DFT results

NiHgF6 in R-3 by DFT-PBEsol => shear modulus (Hill average) 14.16 GPa, Young's modulus (Hill average) 37.23 GPa, elastic constant C11 49.85 GPa, elastic constant C12 14.57 GPa, elastic constant C13 29.83 GPa
Co3Ru2 in P4/mmm by DFT-r2SCAN => volume 12 Å³ per atom
SrLaPt2P2 in P-3m1, +2% biaxial strain in the (0001) plane by MS-PBEl => volume 22 Å³ per atom
Ru5Ge in Cmmm, under +3% shear between [001] and [100] by optPBE-vdW => density of states within about 0.2 eV of the Fermi level 1.105 states/eV per atom
Rb2CoF4 in I4/mmm, +2% [110] uniaxial strain by DFT-HSE06 => largest spin moment on one atom 2.787 μB
corundum-type Mg4Ta2O9, under 12 GPa pressure by TPSSh => calculated smallest direct gap 5.384 eV
Si5C in Fmmm by DFT-HSE06 => density of states within about 0.4 eV of the Fermi level 0.076 states/eV per atom
SrMg2P2O8 in P-3 by AM05 => formation energy -2.7 eV per atom
Cs2NaMnH6 in P-3m1, under biaxial strain of +1.5% in the (0001) plane by B1WC => largest spin moment on one atom 2.107 μB
AlAsS2 in P2/c, at 1.5 GPa by DFT-r2SCAN => longest distance from As to its first shell of neighbours 2.511 Å, change in volume -1.836 %
CaLaRu4Ge4 in P4/mmm by DFT-PBEsol => density of states within about 0.2 eV of the Fermi level 0.499 states/eV per atom
C14H10N4 in P-1 by rVV10 => mean electron effective mass 1.26 electron masses